Computed values

Task: estimate the DFT (r2SCAN) result for wurtzite CdS (P6_3mc, No. 186) ((0001)-plane biaxial strain: +4.5%, cell clamped out of plane).
Answer: energy relative to the unstrained structure 38.07 meV atom⁻¹ and mean biaxial stress (tension positive) 5.117 GPa

Task: estimate the DFT (r2SCAN) result for K4 Pb2 S2 Se1 Te1 (Pm, No. 6).
Answer: average electron effective mass 0.43 m0

Q: What does vdW-DF2 give for the Cu-Sn compound CuSn2 (Fm-3m, No. 225)?
A: The formation energy from the elements is 0.12 eV/atom.

Q: What does PET-OMAD-S (machine-learned potential) give for the Mg-Zr-Pt-Ag compound MgZrPtAg (F-43m, No. 216)?
A: The polycrystalline P-wave velocity is 4.190 km/s, the polycrystalline transverse sound velocity is 1.899 km/s and the elastic-constant Debye temperature T_D is 245.3 K.

Task: estimate the LDA (VWN) result for Ti3Mn2Fe (P4/mmm) (+1.5% biaxial strain in the (001) plane).
Answer: magnetic moment per atom 0.00 μB per atom

Q: What does MACE-MPA-0 (machine-learned potential) give for the copper gallium sulfide CuGa2S4 (I-4, No. 82)?
A: The lowest zone-center optical phonon frequency (negative if imaginary) is 96.15 cm-1.

Q: What does BEEF-vdW give for As4 Nb1 O4 Ta3 (P1, No. 1)?
A: The formation energy from the elements is -1.23 eV/atom.

Q: What does DFT (r2SCAN) give for the rubidium potassium chloride Rb2KCl3 (P-3m1, No. 164)?
A: The formation energy from the elements is -2.21 eV/atom.